Simulation summary

We ran r2SCAN molecular dynamics on one impact of a neutral 25 eV Ar atom on (0001)-oriented beta-Si₃N₄ with 6.0 OH plus 6.0 NH per nm² of surface (perpendicular incidence, path missing H (1.1 Å above the top) by 1.51 Å and H (0.5 Å above the top) by 0.44 Å, slab temperature 0 K, depth origin at the host's highest atom, increasing downward) (remark: one trajectory, not a mean) and found that its gain in potential energy (at 39.9 fs) is 13.33 eV, its gain in potential energy (at 59.6 fs) is 16.05 eV, its gain in potential energy (at 94 fs) is 12.81 eV, its gain in potential energy (at 122.6 fs) is 8.21 eV, its gain in potential energy (at 149.9 fs) is 7.19 eV and its gain in potential energy (at 177.1 fs) is 6.32 eV.